Computed values

GaPd5P [No. 123] by BEEF-vdW => DOS near EF (about ±0.4 eV) 0.207 states/eV per atom
Y2Cr2C3 [C2/m], B substituting for C (3-fold site), 1 in 12 by r2SCAN+rVV10 => DOS near EF (about ±0.4 eV) 0.572 states/eV per atom
Cu2PdSe4 [No. 74], neutral missing selenium atom (next to 3 Cu and 1 Pd), supercell of 28 atoms by r2SCAN meta-GGA => DOS near EF (about ±0.4 eV) 0.588 states/eV per atom
Mn6CN2 [No. 162], neutral hydrogen in an interstitial position, supercell of 27 atoms by r2SCAN meta-GGA => DOS near EF (about ±0.4 eV) 0.485 states/eV per atom, degree of spin polarisation around EF -10.43 %, cell spin magnetic moment 44.94 Bohr magnetons, maximum site-projected spin moment 2.527 Bohr magnetons
Ga2Au3Y [No. 2], neutral missing gallium atom (next to 5 Au), supercell of 24 atoms by HISS => DOS near EF (about ±0.4 eV) 0.311 states/eV per atom
PuNi5 [P6/mmm], Au substituting for Ni (6-fold site), 1 in 30 by SOGGA => DOS near EF (about ±0.4 eV) 1.910 states/eV per atom, degree of spin polarisation around EF 71.57 %, cell spin magnetic moment 18.84 Bohr magnetons, maximum site-projected spin moment 4.802 Bohr magnetons
BaZn2 [Imma], La substituting for Ba, 1 in 8 by r2SCAN+SOC => DOS near EF (about ±0.4 eV) 0.628 states/eV per atom
MoCo3Si5 [I-4m2], Ir substituting for Co (next to 8 Si), 1 in 12 by N12 => DOS near EF (about ±0.4 eV) 0.318 states/eV per atom